We ran r2SCAN meta-GGA on Eu2NF2 (P3m1) and found that its highest magnetic moment on any atom is 6.39 μB, its μ0M is 1.91 T, its Fermi-level spin polarization magnitude is 100 % and its magnetic energy difference ΔE = E_other − EFM (lowest-energy other order) is 24 meV per magnetic atom. We ran DFT (PBE) on BaPaRhIr (Pmmn) (compare: elements) and found that its volume per atom (PBE) is 26.92 Å^3/atom and its GGA-PBE formation energy E_form is -0.617 eV/atom.